First-principles data

## clean NiSi(010) surface (indexed in Pnma with b as the shortest axis), surface Ni atom (bonded to 4 Si, and to Cl of the adsorbate; 0.1 Å above the adsorbate-free surface's top heavy atom) beside intact adsorbed WCl5, coverage 0.89 per nm²
r²SCAN ΔSCF on r²SCAN+rVV10 geometries results
remark: its lab check passed, but had no case like this; the thin slab distorts; the surface is metastable, as it has a lower form; its calibration, in a metal, may not carry over; at best metastable, as a reacted form is lower
core-level Ni 2p3/2 binding energy (from the Fermi level, calibrated to one measured line): 852.84 eV

## bare RuAl(110), Ni atom (bonded to 4 C, and to 2 Al and 2 Ru of the surface) of intact adsorbed NiCp2, coverage 1.00 per nm²
RPBE ΔSCF on r²SCAN+rVV10 geometries results
remark: its lab check passed, but had no case like this; partly dissociated, with a bond stretched by over 18%; its calibration, in a metal, may not carry over; less sure for a transition metal in a compound
core-level Ni 2p3/2 binding energy (from the Fermi level, calibrated to one measured line): 852.49 eV